When interstitial H in the near-interface region of the SiO2/GaN(1-100) system (0.1 Å into the amorphous SiO2 from interface 1, bonded to 1 O at charge +1, bonded to 1 Si at charge -1) is calculated with HISS (remark: one site in one model; a metastable level in HSE06; the H stays a proton, with its electrons on the stack's own atoms; its depth differs with its charge; the same calculation in HSE06 missed its lab check), the (+1/0) charge transition level above the VBM of GaN is 3.71 eV.
We ran TASK on N on O's site near the interface of Al2SiO5 on GaN(0001) (0.8 Å into the amorphous Al2SiO5 from interface 1, the Ga face, (0001), of GaN against Al2SiO5, at a site bonded to 2 Al + 1 Ga) (remark: one site in one model; not converged with the cell's size; the same calculation in HSE06 missed its lab check) and found that its (+2/0) charge transition level above the VBM of GaN is 0.61 eV.
When an N vacancy plus H close to the interface between Al2O3 and the (0001) face of GaN (1.5 Å into the GaN from interface 1, the Ga face, (0001), of GaN against Al2O3) is calculated with HSE06 (remark: one site in one model; one charge is only metastable; includes a wider rearrangement of the stack; its depth differs with its charge; this method missed its lab check), the (0/-1) charge transition level above the VBM of GaN is 3.51 eV, the (0/-2) charge transition level above the VBM of GaN is 3.47 eV and the (-1/-2) charge transition level above the VBM of GaN is 3.43 eV.
We ran r2SCAN on nitrogen vacancy (V_N) in the vicinity of the HfO2/GaN(0001) interface (1.5 Å into the GaN from interface 1, the Ga face, (0001), of GaN against HfO2) (remark: one site in one model; a metastable level in HSE06; the same calculation in HSE06 missed its lab check) and found that its (0/-1) charge transition level above the VBM of GaN is 2.07 eV.
We ran HSE06 on Ga vacancy (V_Ga) near the heterojunction of pseudomorphic Al0.5Ga0.5N with GaN(0001) (1.0 Å into the GaN from interface 1, the Ga face, (0001), of GaN against Al0.5Ga0.5N, at a site bonded to 4 N) (remark: one site in one model; this method missed its lab check) and found that its (0/-1) charge transition level above the VBM of GaN is 1.37 eV, its energy from the 0/-1 defect transition level up to the GaN CBM is 1.84 eV, its (0/-1) charge transition level above the VBM of Al0.5Ga0.5N is 1.74 eV, its energy from the 0/-1 defect transition level up to the Al0.5Ga0.5N CBM is 2.41 eV, its (-1/-2) charge transition level above the VBM of GaN is 1.81 eV and its energy from the -1/-2 defect transition level up to the GaN CBM is 1.40 eV.
We ran TASK on an N vacancy near the interface of pseudomorphic Al0.25Ga0.75N on GaN(0001) (1.6 Å into the Al0.25Ga0.75N from interface 2, the N face, (000-1), of GaN against Al0.25Ga0.75N) (remark: one site in one model; a metastable level in HSE06; the same calculation in HSE06 missed its lab check) and found that its (+3/+2) charge transition level above the VBM of GaN is 0.01 eV.
When an N dangling bond (backed by two Si and one Ga) with added F near the interface of Si3N4 on the polar faces of GaN (1.1 Å into the amorphous Si3N4 from interface 1, the Ga face, (0001), of GaN against Si3N4) is calculated with HISS (remark: one site in one model; a metastable level in HSE06; the glass itself may hold the carrier; a lower structure may be missing; a nearby site is lower; a lower state of another sort isn't counted; the defect moves or rebonds away from this site; the carrier is trapped on other atoms nearby; the same calculation in HSE06 missed its lab check), the (+1/0) charge transition level above the VBM of GaN is 0.54 eV.